CaPdH6 (R-3m) by DFT (r2SCAN) -> electron effective mass m* 0.36 mₑ
BaYTe2 (P4/mmm) by LAK -> electronic DOS in a window of about ±0.2 eV centered on the Fermi energy 0.479 states/eV per atom, average vF 5.775 10⁵ m/s